First-principles data

PBEsol on rescaled r2SCAN geometries predicts that the Ir-C pair (Ir on Cu's site and interstitial C) in Cu [Fm-3m] (108-site supercell) (remark: not checked against measurements; only an order of magnitude, with no vibrational entropy) has a log₁₀ K_eq for the pairing reaction X + Y ⇌ XY at 100 °C (dilute limit, concentrations normalized per host atom) of 7.5 and a log₁₀ K_eq for the pairing reaction X + Y ⇌ XY at 400 °C (dilute limit, concentrations normalized per host atom) of 4.5.

r2SCAN molecular dynamics predicts that one impact of a neutral 50 eV Ar atom on reconstructed F-terminated a-SiO2 surface (incident along the normal, on a line that passes 0.81 Å from F at the top and 1.47 Å from Si 1.3 Å below the top, slab at 0 K) (remark: the total energy wasn't well conserved; one trajectory, not a mean; a learned potential made the glass) has a peak recoil kinetic energy of any single O atom in the slab of 4.05 eV, a peak recoil kinetic energy of any single Si atom in the slab of 5.87 eV and a peak recoil kinetic energy of any single F atom in the slab of 14.10 eV.

PBEsol on HSE06 geometries predicts that Mn on Ga's site next to Sn on Ga's site in wurtzite GaN [P63mc] (charge +1, spin 2, about C1 symmetry, nucleus: Ga with 4 N at 1.92 to 1.96 Å, 3.26 Å from the atom with the most spin) (remark: the isotropic part lacks core polarization) has an isotropic hyperfine parameter a(⁶⁹Ga) of 23.5 MHz and an axial hyperfine coupling constant b of ⁶⁹Ga (with A∥ = a + 2b) of 1.26 MHz.

r2SCAN with a full core hole gives an O atom (neighbours Ga at 1.94 Å (which has 4 O), Zn at 2.00 Å (4 O), Zn at 2.02 Å (3 O), Zn at 2.04 Å (4 O); 2.5 Å from the defect) at an O vacancy (charge 0; the missing O was bonded to 2 In and 2 Zn; nearest metals Zn at 1.6 Å, In at 1.9 Å, In at 2.4 Å, Zn at 2.6 Å and Ga at 3.3 Å) in amorphous 1:1:2 indium-gallium-zinc oxide (1 eV broadening, energy scale calibrated to ZnO's measured peak) (remark: not checked against measurements; a learned potential made the glass) a maximum cross-section σ_max of the 1st of 2 O K-edge absorption peaks of 1.40 Mb and an O K-edge XAS intensity at the top of peak 2 of 2 (as a cross section) of 0.45 Mb.

rev-vdW-DF2//r2SCAN+rVV10 predicts that the reaction Cu(acnac)2* + 2 H* (on O) → Cu vacancy holding 2 H + Cu(acnac)2(g) (acnac = 4-iminopent-2-en-2-olate) at a top Cu atom (originally bonded to 3 O) on clean CuO(111) (1.39 nm² cell) (remark: not checked against measurements; a state may be metastable; another spin state is close in energy; includes a change of distant moments; its electronic state is in doubt; r2SCAN+rVV10 distorts this crystal's cell) has an energy to desorb the etch product of 1.95 eV.

HSE06 gives P on Si's site next to a vacancy of Si in HfSiO4 [I41/amd] (charge 0, spin 1/2, about C1 symmetry, nucleus: O with 1 O at 1.31 Å and 2 Hf at 2.18 to 2.29 Å, 1.31 Å from the atom with the most spin) a N_p↑ − N_p↓ in the atom's PAW sphere of 0.207 electrons.

r2SCAN on HSE06 geometries gives a tungsten–sulfur defect pair (W_Hf–S_O) in monoclinic HfO2 [P2_1/c, no. 14] (charge 0, spin 1, on the O site with 3 Hf at a mean 2.08 Å, about C1 symmetry, nucleus: S with 1 W at 2.28 Å and 2 Hf at 2.39 to 2.53 Å, part of the defect, 2.28 Å from the atom with the most spin) (remark: the isotropic part lacks core polarization) an isotropic component of the sulfur-33 hyperfine interaction of -3.63 MHz and a ³³S anisotropic hf interaction constant b (A_parallel = a_iso + 2b) of -1.28 MHz.

r2SCAN predicts that a palladium atom occupying a silicon lattice site in 4H-SiC [P6_3mc, no. 186] (4H polytype, hexagonal (h) Si site, charge +2) has an on-site spring constant k_min of palladium in the most compliant direction of 16.0 eV/Å², an intermediate principal value of the onsite force-constant tensor Φ_ii of the palladium atom of 16.3 eV/Å² and an on-site spring constant k_max of palladium in the direction of greatest stiffness of 16.3 eV/Å².